| Formula | Space group | Method | Remark | Mean atomic volume [Å3/atom] |
|---|---|---|---|---|
| cubic MgO2 | - | vdW-DF-C09 | - | 9.6 |
| monoclinic WV2SnS8 | P2/m, no. 10 | HSE06+D3(BJ) | doubtful: the cell isn't fully relaxed | 18.4 |